DFT results

CaCO3-IIIb (P-1), (001) slab, 12.4 Å thick film | HISS | calculated smallest direct gap 6.997 eV
tantalum iridium silicide TaIrSi (Pnma), bismuth-on-iridium substitution, 1 in every 8 substituted | MACE-MPA-0 (machine-learned potential) | substitution energy 5.64 eV
hafnium zirconium titanium nitride Hf4ZrTiN6 (P3), neutral nitrogen self-interstitial, 36-atom cell, chemical potentials of the pure elements | HSE06 (remark: doubtful: it includes the strain energy of another functional's geometry) | formation energy 2.87 eV
W-Pt compound WPt5 (Cmmm), (100) slab, 7.8 Å thick film | PET-OMat-S (machine-learned potential) | surface energy 2.07 J/m2
tin zirconium oxide SnZrO3 (R-3), isolated sheet, N = 2 layers | TASK | electron affinity 1.88 eV
MgAgAs-type TiPtGe, tellurium-on-germanium substitution, doped with 25% tellurium | MS2 (remark: doubtful: the moment doesn't fit the electron count, so bands are partly filled on this k-mesh) | net spin moment of the cell 1.899 μB | largest spin moment on one atom 0.442 μB
La-Rh-In compound LaRhIn2 (Cmcm), (001) slab, 4.0 Å thick film | PBEsol | work function 3.81 eV
InAl2NP2 (Imm2), neutral In vacancy, 30-atom cell, from the pure elements | r²SCAN+D3(BJ) (remark: doubtful: it includes the strain energy of another functional's geometry) | formation energy 4.82 eV
V-Rh-Ga compound VRh6Ga (P4/mmm), silver-on-rhodium substitution (next to 8 Rh and 4 V), 1 in every 24 substituted | SevenNet-l3i5 (machine-learned potential) | substitution energy 0.96 eV
IrBiTe (P213), (001) surface, 13.0 Å film | r²SCAN | mean distance to the nearest neighbour 2.644 Å | distance between the film's outermost nuclei 11.57 Å | shortest distance between two atoms 2.521 Å
matlockite-type BaFCl, (100) slab, 8.7 Å thick film | HSE06 | electron affinity 0.95 eV
Sr-Rh-Ga compound SrRhGa3 (I4mm), (100) slab, 10.8 Å thick film | r²SCAN | calculated band gap 0.00 eV
PdAu4In2 (Cmmm), neutral In-on-Au antisite (site 2 of 2), 28-atom cell, from the pure elements | r²SCAN | formation energy 0.11 eV
Th-Pt-Al compound ThPtAl (P31m), neutral thorium vacancy defect, 54-atom cell, chemical potentials of the pure elements | HSE06 (remark: doubtful: it includes the strain energy of another functional's geometry) | formation energy 3.88 eV
Ti-W compound Ti2W5 (R-3m), tantalum-on-tungsten substitution (next to 6 Ti and 8 W), doped with 20% tantalum | optB88-vdW | density of states within about 0.4 eV of the Fermi level 1.024 states/eV per atom
L12 Ag3In, (311) slab, 7.5 Å thick film | r²SCAN | work function 4.27 eV
titanium tantalum nitride Ti4TaN4 (I4/m), (100) slab, 10.0 Å thick film | r²SCAN+D3(BJ)-ATM+SOC | work function 2.90 eV
hafnium tantalum carbide Hf5Ta2C7 (P-1), neutral carbon vacancy defect (next to 3 Hf and 3 Ta), 28-atom simulation cell | PBEsol (remark: doubtful: it relaxed to a cell whose proportions differ from the given one's by over 8%) | density of states within about 0.4 eV of the Fermi level 0.221 states/eV per atom
Cd4SnSe5 (I4/mmm) | PBEsol | volume 23.0 Å³/atom
Fe4CoAl (P4/mmm), (110) surface, 7.9 Å film | PET-OMat-S (machine-learned potential) | surface energy 2.21 J/m2
Mg2HfPd9 (P4/mmm), neutral Pd vacancy (site 2 of 4), 48-atom cell | HSE06 | density of states within about 0.4 eV of the Fermi level 0.515 states/eV per atom
tantalum boride Ta3B4 (Immm), calcium-on-tantalum substitution (7-fold site), 1 in every 15 substituted | BEEF-vdW | density of states within about 0.4 eV of the Fermi level 0.229 states/eV per atom
IrPdCuGa (F-43m) | PET-OMat-S (machine-learned potential) | bulk modulus 192 GPa
Ca-Zn compound CaZn (R-3m), (11-20) slab, 8.7 Å thick film | r²SCAN | density of states within about 0.2 eV of the Fermi level 0.908 states/eV per atom